Calculated properties

crystal, symmetry, system, method, remark, result
a-SiO₂-coated a-InGaZnO₄ (model structure 2), -, In atom (bonded to 1 H at 1.91 Å and 5 O at 2.08 to 2.37 Å; bonded to the added H; 2.6 Å into the amorphous InGaZnO4 from the interface) at an O vacancy with added H (charge +1; 1.0 Å into the amorphous InGaZnO4 from the interface) in a stack, r2SCAN ΔSCF on HSE06 geometries, atoms' shifts narrowly missed their lab check; one small model of the interface; includes a wider rearrangement of the stack, In 3d binding energy shift relative to the average inside the defect-free amorphous InGaZnO₄ 0.45 eV
"(1̄11) crystal plane of beta-phase ZrF₄, as a surface", -, "reaction Zr(Me2amd)2* + 2 F* → Zr vacancy + ZrF2(Me2amd)2(g) (Me2amd = N,N'-dimethylacetamidinate) at a top Zr atom (originally bonded to 6 F), surface area of 1.80 nm² per cell", r2SCAN+rVV10, not checked against measurements, energy change on desorption of the etch product 2.67 eV
C-for-Si substitution in the near-interface region of the SiO₂/4H-SiC(11̄00) stack, -, "2.7 Å deep in the a-SiO₂ layer measured from interface 1, bonded to 4 O", r²SCAN, one site in one model; shallow levels aren't counted, energetically favored charge state across the whole 4H-SiC bandgap 0.00 e
α-quartz SiO2(0001) with 9.7 geminal silanols per nm², -, "etch step (*O)SiF3 + FNO(g) → *ONO + SiF4(g) (FNO breaking the last Si-O back bond; once the site has reacted with 1 HF), 1.44 nm² cell", HSE06-D3(BJ)//r2SCAN+rVV10 with a ωB97M-V cluster correction, r2SCAN+rVV10 missed its lab check on barriers; a lower path may exist, "ETS − E_intermediate 1.19 eV; E(TS) − E(separated reactants) 0.96 eV; reverse activation energy relative to the adsorbed products 1.04 eV; overall Ea (max. rise from any state to a later one, incl. desorption) 1.19 eV"
Ta₅N₆, P6₃/mcm, "Ru_Ta, most stable of the symmetry-inequivalent sites", PBEsol on r2SCAN geometries, not checked against measurements, "Ru impurity formation energy, referenced to bulk Ru and bulk Ta 3.00 eV"
Mg_Co at the Si-terminated CoSi₂(111)/β-Si₃N₄(0001) coincidence interface, -, "areal solute density 1/0.49 nm⁻², commensurate 4:1 surface cells, θ = 0°, ε(Si₃N₄) = -1.2%, -1.2%", r²SCAN, "not checked against measurements; an idealized interface, with no sites tried inside the Si3N4; depends on the coverage, as the cell is narrow; the fracture surfaces are metastable", "free-surface segregation energy from its most stable form, off the lattice sites beside an empty Co site, in bulk CoSi2 (negative if bound) (solute on the CoSi2 fracture surface) -2.63 eV"
SiMe3Cl adsorbed on β-Si3N4(0001) with 6.0 Cl and 6.0 NH per nm², -, "molecular adsorbate, areal density 0.67 nm⁻²", RPBE-D3//r2SCAN+rVV10, not checked against measurements, "adsorption energy, negative when adsorption is favourable -0.32 eV"
hafnon (hafnium silicate), -, "Cu_Hf, M_tot = 3 μ_B at q = 0, M_tot = 2 μ_B at q = -1", r²SCAN, the same atoms are lower as another defect; the spin is unsure; this method missed its lab check, acceptor ionization energy (−1/0) 0.36 eV; Ec − ε(−1/0) 5.63 eV